First-principles data

Crystal; Space group; System; Method; Remark; Result
Cs2OsCl6; Fm-3m; -; MGGAC; -; "DOS within ~0.4 eV of E_F 0.448 states/eV per atom; spin polarisation in the vicinity of the Fermi level -100 %; largest local magnetic moment (spin contribution) 1.536 Bohr magnetons"
TaVN; Cm; -; rev-vdW-DF2; -; DOS within ~0.4 eV of E_F 0.534 states/eV per atom
KAu2AsO4; I-42m, no. 121; -; optB86b-vdW; -; DOS within ~0.4 eV of E_F 0.233 states/eV per atom
ordered LaAs0.5Sb0.5; P6_3/mmc, no. 194; neutral vacant La site, 32-atom cell; rev-vdW-DF2; -; DOS within ~0.4 eV of E_F 0.435 states/eV per atom
La4CoBiSb; Amm2; -; AM05; -; DOS within ~0.4 eV of E_F 0.700 states/eV per atom
La2Ni3PtGe4; C222; As substituting for Ge (site 1 of 3), 1 in 12; r²SCAN+SOC; -; DOS within ~0.4 eV of E_F 0.578 states/eV per atom
Mg2Ge; P31m; Zn substituting for Mg (4-fold site), 1 in 18; HSE06 hybrid DFT; -; DOS within ~0.4 eV of E_F 0.171 states/eV per atom
Cr3N2; R-3c, no. 167; neutral C at an interstitial site, 40-atom cell; MS1; doubtful: the average over energy may be far from the value at the Fermi level itself, and can even change the other way; DOS within ~0.4 eV of E_F 0.897 states/eV per atom
TiNbAu; P4/nmm, no. 129; neutral Nb antisite on the Ti site, 24-atom cell; HSE06 hybrid DFT; -; DOS within ~0.4 eV of E_F 0.702 states/eV per atom
B2 PdCu; Pm-3m; Si substituting for Pd, 1 in 16; HSE06 hybrid DFT; -; DOS within ~0.4 eV of E_F 0.212 states/eV per atom
MgPd7As2Te2; I4/mmm, no. 139; -; TM; -; DOS within ~0.4 eV of E_F 0.414 states/eV per atom
Mg3La4Ge; P4/mmm, no. 123; -; DFT (PBEsol); -; DOS within ~0.4 eV of E_F 0.948 states/eV per atom
Ta2NbWS8; P-6m2, no. 187; neutral vacant S site (site 3 of 4), 36-atom cell; r2SCAN meta-GGA; -; DOS within ~0.4 eV of E_F 0.436 states/eV per atom
Zr6FeSn2; P-62m, no. 189; neutral interstitial Sn, 27-atom cell; r2SCAN meta-GGA; -; DOS within ~0.4 eV of E_F 0.806 states/eV per atom
Ru2B3; P63/mmc; -; HSE06 hybrid DFT; -; DOS within ~0.4 eV of E_F 0.150 states/eV per atom
V5BGe3; P6_3/mcm, no. 193; C replacing B, 1 in 4; HSE12s; -; DOS within ~0.4 eV of E_F 0.520 states/eV per atom
AgSbTe2; P-3m1, no. 164; -; r2SCAN meta-GGA; -; DOS within ~0.4 eV of E_F 0.480 states/eV per atom
Ba2AuSe; Cmcm; -; DFT (PBEsol); -; DOS within ~0.4 eV of E_F 0.574 states/eV per atom
ScZr2Au6; C2/m, no. 12; neutral Zr antisite on the Au site (next to 5 Au, 1 Sc and 4 Zr), 27-atom cell; BEEF-vdW; -; DOS within ~0.4 eV of E_F 0.599 states/eV per atom
TiOBr; Pmmn; Se substituting for Br, 1 in 8; HSE06+D3(BJ); doubtful: the cells may differ in a second way, such as a distortion that only some of them made, so their differences needn't come from the stated change; DOS within ~0.4 eV of E_F 0.173 states/eV per atom
ScWCr4; F-43m, no. 216; neutral Cr antisite on the Sc site, 24-atom cell; DFT (PBEsol); -; "DOS within ~0.4 eV of E_F 0.885 states/eV per atom; spin polarisation in the vicinity of the Fermi level 12.60 %; total spin moment per cell 3.181 Bohr magnetons; largest local magnetic moment (spin contribution) 2.190 Bohr magnetons"
Ti2C; I4_1/amd, no. 141; -; HSE06 hybrid DFT; -; DOS within ~0.4 eV of E_F 0.324 states/eV per atom
Mg2ZnGa9; P4/mmm, no. 123; -; HSE06 hybrid DFT; -; DOS within ~0.4 eV of E_F 0.319 states/eV per atom
Sc6Ga2O; Fm-3m, no. 225; neutral Ga antisite on the Sc site, 36-atom cell; optB86b-vdW; -; DOS within ~0.4 eV of E_F 0.958 states/eV per atom
MgZrGa2; P4/mmm, no. 123; -; SOGGA; -; DOS within ~0.4 eV of E_F 0.333 states/eV per atom
Y3Zn2Ga; C2/m; -; r²SCAN+SOC; -; DOS within ~0.4 eV of E_F 0.665 states/eV per atom
Ba2Au; I4_1/amd, no. 141; Ni replacing Au, 1 in 8; HSE06 hybrid DFT; -; DOS within ~0.4 eV of E_F 0.695 states/eV per atom
Ti3SnN; Cmcm, no. 63; Mo replacing Ti (15-fold site), 1 in 18; r2SCAN meta-GGA; -; DOS within ~0.4 eV of E_F 0.609 states/eV per atom
ZrNbRu2; P4/mmm; neutral Nb-on-Zr antisite, 32-atom cell; DFT (PBEsol); -; DOS within ~0.4 eV of E_F 0.860 states/eV per atom
D019 Fe3Ge; P63/mmc; Ni substituting for Fe, 8.33% Ni; DFT (PBEsol); -; "DOS within ~0.4 eV of E_F 0.868 states/eV per atom; spin polarisation in the vicinity of the Fermi level -25.52 %; total spin moment per cell 22.77 Bohr magnetons; largest local magnetic moment (spin contribution) 2.152 Bohr magnetons"
InAlBSb3; Cm, no. 8; -; DFT (PBEsol); -; DOS within ~0.4 eV of E_F 0.089 states/eV per atom
antiperovskite Sc3InN; Pm-3m; Sn substituting for In, 1 in 7; r2SCAN meta-GGA; -; DOS within ~0.4 eV of E_F 0.477 states/eV per atom